Calculated properties

LaPd5Si2 (space group Immm), (103) surface, ending in Si over 2 Pd / DFT-r2SCAN / surface energy σ 1.24 J/m^2
O4PTlZn(101) slab (space group P21), O-terminated, with Tl2O beneath, from the bulk band edges / DFT-r2SCAN / electron affinity 2.22 eV
C20H14N2O8 (space group P-1), O vacancy, 2i site at (0.41, 0.41, 0.39), in equilibrium with the host's decomposition products / r²SCAN+rVV10 with HSE06 band edges / E_form (EF at midgap) 0.60 eV
In3Ru(100) slab (space group P42/mnm), terminated by half a layer of In, with RuIn2 beneath, from the bulk band edges / DFT-HSE06 / IP 4.14 eV
CaO6Sc2Ti (space group R3), Ti-on-Sc antisite, Wyck. 3a, frac. coords. 0 0 0.22 / r²SCAN with HSE06 band edges (remark: further charges may be stable) / E(0/+) - E_VBM 4.21 eV / E_CBM - E(0/+) 1.00 eV
CdCu2SnTe4(001) slab (space group I-42m), terminated by half a layer of Cu, with 2 Te beneath / r²SCAN+rVV10 / scalar surface stress ½ Tr f (positive if tensile) 0.1 N/m
2H-S2Sn, interstitial Sn / DD-RSH-CAM (remark: further charges may be stable) / free-to-bound emission linewidth at 300 K (electron capture in charge state +3) 0.30 eV
AsBBaS4(101) slab (space group Pnma), S-terminated, with 2 S beneath, from the bulk band edges / DFT-HSE06 / electron affinity 3.13 eV